Computed values

HSE06+D3 run on orthorhombic CdCa2As2 (space group Cmc21) finished: formation enthalpy = -1.10 eV/atom
r2SCAN+rVV10 run on C2O2N2Br2 (space group P212121) finished: formation enthalpy = 0.22 eV/atom
r2SCAN meta-GGA run on monoclinic PtSc2Si (space group P21/m) finished: formation enthalpy = -1.10 eV/atom
r2SCAN meta-GGA run on tetragonal CrPdSbO6 (space group P42nm) finished: formation enthalpy = -1.45 eV/atom
r2SCAN meta-GGA run on trigonal Co4Fe3Ge2 (space group P-3m1) finished: formation enthalpy = -0.16 eV/atom
r2SCAN+rVV10 run on orthorhombic Y4SiC2 (space group Cmcm) finished: formation enthalpy = -0.57 eV/atom
r2SCAN meta-GGA run on Y2C electride (space group R-3m), no spin finished: formation enthalpy = -0.41 eV/atom
r2SCAN meta-GGA run on tetragonal Cu2MgY2 (space group P4/mbm) finished: formation enthalpy = -0.23 eV/atom
r2SCAN+U run on orthorhombic vanadium(V) oxide (space group Pmmn) finished: formation enthalpy = -2.29 eV/atom; vs observed: formation enthalpy = -373 kcal/mol, or -2.31 eV/atom (298 K)
r2SCAN+rVV10 run on rhombohedral SnSb2Te4 (space group R-3m) finished: formation enthalpy = -0.18 eV/atom; vs observed: formation enthalpy = -140.4 kJ/mol (298 K, EMF)
vdW-DF-cx run on trigonal Bi4GeS7 (space group P-3m1) finished: formation enthalpy = -0.38 eV/atom
r2SCAN+rVV10 run on tetragonal Sn2GeO6 (space group P42/mnm) finished: formation enthalpy = -1.91 eV/atom